Computed values

Al5P4As [R3m, No. 160]
functional: GGA-PBE
remark: without LO-TO splitting
highest-frequency Γ mode without LO–TO splitting: 459 cm-1

HfZrGeO6 [P3m1, No. 156]
functional: CHGNet 0.3.0 (machine-learned potential)
remark: without LO-TO splitting
highest-frequency Γ mode without LO–TO splitting: 606 cm-1

InAlN2 [P3m1, No. 156], biaxially strained by -1% in the (11-20) plane
functional: GGA-PBEsol
remark: without LO-TO splitting
highest-frequency Γ mode without LO–TO splitting: 721 cm-1

Ce2FeAlO6 [P4/mmm, No. 123]
functional: PET-OMat-S (machine-learned potential)
remark: without LO-TO splitting
highest-frequency Γ mode without LO–TO splitting: 691 cm-1